According to WC, F6GaTa (Fm-3m, No. 225) has an electron effective mass of 3.49 m0. According to AK13, NaAgTe (F-43m) has an electron effective mass of 0.23 m0. According to DFT-PBEsol, O6PbSc2Ti (R3, No. 146) has an electron effective mass of 2.93 m0. According to vdW-DF2, BrCl3CsMgRb (I4mm, No. 107) has an electron effective mass of 0.37 m0.